O3-NaScO2 (R-3m), +3% biaxial strain in the (0001) plane by DFT-PBEsol => relative change in the (0001) interplanar spacing -1.384 %
Cu4AgAs3S4 (Pm), under 2 GPa by DFT-PBE => D(E) averaged from about 0.4 eV below to about 0.4 eV above E_F 0.310 states/eV per atom
Li8Te3O (Pm-3m) by MACE-MPA-0 (machine-learned potential) (remark: without LO-TO splitting) => highest-frequency Γ mode without LO–TO splitting 444 cm^-1
MoNbSe3Te (P3m1), (0001) biaxial strain, ε_∥ = +2%, ε_⊥ = 0 by optB88-vdW => calculated band gap 0.00 eV
HfTiSe2Te2 (P3m1) by DFT-r2SCAN (remark: doubtful: it includes the strain energy of another functional's geometry) => formation energy per atom -1.15 eV/atom
GeBiInTe4 (I-4m2) by revPBE => D(E) averaged from about 0.2 eV below to about 0.2 eV above E_F 0.356 states/eV per atom
wurtzite HgTe (P63mc), biaxial ε_∥ = +2.4%, (11-20) plane by BLYP => lowest zone-centre optic mode frequency (negative when imaginary) 21.85 cm^-1
Sr2AlTaO6 (P4/mmm), +0.5% uniaxial strain along [100] by DFT-PBEsol => atomic volume 12.0 Å³ per atom
InAl3 (I4/mmm), biaxial ε_∥ = +1%, (001) plane by DFT (LDA) (remark: doubtful: the k-mesh, or the interpolation on it, may be too coarse) => lowest zone-centre optic mode frequency (negative when imaginary) 124.0 cm^-1
Mg2ZnO3 (P-3m1), -3.6% uniaxial strain along [0001] by PBE0 => calculated min. direct gap 5.736 eV
Zr2W2S5Se3 (P3m1) by GFN1-xTB (tight binding) (remark: doubtful: it relaxed to a cell whose proportions differ from the given one's by over 8%) => D(E) averaged from about 0.4 eV below to about 0.4 eV above E_F 0.299 states/eV per atom, G_VRH 22.70 GPa, Young's modulus (Voigt–Reuss–Hill average) 60.00 GPa, elastic stiffness constant C11 142.6 GPa, elastic stiffness constant C12 51.53 GPa, elastic stiffness constant C13 17.02 GPa
Ga2NiLa (Cmmm) by DFT (LDA) => D(E) averaged from about 0.2 eV below to about 0.2 eV above E_F 0.714 states/eV per atom